Simulation summary

formula; space group; system; method; remark; result
B2 LiMg; Pm-3m; -; vdW-DF; -; K_0 25 GPa
tantalum sulfide (TaS2); -; two-dimensional (2D) nanosheet; rev-vdW-DF2; doubtful: it includes the strain energy of another functional's geometry; heat of formation -1.2 eV per atom